According to B3LYP-D4/C-PCM with no outer waters, aqueous [Sb(C2O4)(OH)2]⁻ (seesaw, singlet, ligand bound by 2 carboxyl O; ligand, in any protonation state: oxalate) has a min. Sb–O bond length (ligand carboxyl O) of 2.138 Å, a largest distance from Sb to a coordinated carboxyl O atom of 2.378 Å, a shortest distance from Sb to a coordinated hydroxide oxygen of 2.016 Å and a longest Sb–OH bond length of 2.051 Å.